Task: estimate the PBEsol result for NbMo2Ru9 (space group P-3m1).
Answer: volume 14.0 Å³ per atom

Task: estimate the r²SCANh result for monoclinic LaHfN2I (space group No. 11) (at 2 GPa).
Answer: calculated band gap 2.84 eV

Q: What does PBEsol give for cubic potassium telluride (K2Te) (space group No. 225) (+4.5% [001] uniaxial strain, lateral dimensions fixed)?
A: The energy relative to the unstrained cell is 6.402 meV/atom and the uniaxial stress, positive in tension is 1.032 GPa.

Q: What does LDA give for tetragonal HfPdGa2 (space group No. 123)?
A: The density of states within about 0.2 eV of the Fermi level is 0.430 states/eV per atom and the mean Fermi velocity is 6.585 10⁵ m/s.

Task: estimate the PBEsol result for Na2GeMoN4 (space group I-4) (+0.8% uniaxial strain along [001]).
Answer: lowest optical phonon at the zone centre (negative if imaginary) 129.2 cm⁻¹, mean electronic relative permittivity 5.644, long-wavelength refractive index (mean over directions) 2.376 and birefringence (extraordinary less ordinary index) 0.036

Q: What does r2SCAN give for monoclinic InGa2PAs2 (space group No. 8)?
A: The formation energy is -0.43 eV per atom.

Q: What does rVV10 give for TeOCl2 (space group Pca21)?
A: The formation energy is -0.88 eV per atom.

Task: estimate the r2SCAN result for tetragonal Mg4Cd3O7 (space group No. 139) (lattice parameters set to Mg4Zn3O7 values).
Answer: mean distance to the nearest neighbour 2.008 Å and mean distance from the Cd site to its 6 nearest neighbours 2.184 Å

Q: What does BEEF-vdW give for orthorhombic ordered In0.5Al0.5P0.5As0.5 (space group No. 25) (-1.2% (010) biaxial strain)?
A: The energy relative to the unstrained cell is 2.938 meV/atom and the mean in-plane stress, positive in tension is -1.576 GPa.

Task: estimate the HLE16 result for monoclinic zinc tantalate (ZnTa2O6) (space group No. 5).
Answer: calculated band gap 3.96 eV
In the lab, ZnTa2O6 (Pbcn) shows a band gap of 4.36 eV.

Task: estimate the GFN1-xTB (tight binding) result for orthorhombic ordered Ge0.25Si0.75 (space group No. 31).
Answer: volume 22.5 Å³ per atom

Task: estimate the optB88-vdW result for orthorhombic CsRbSbF5 (space group No. 38) (+1.6% (100) biaxial strain).
Answer: volume 20.7 Å³ per atom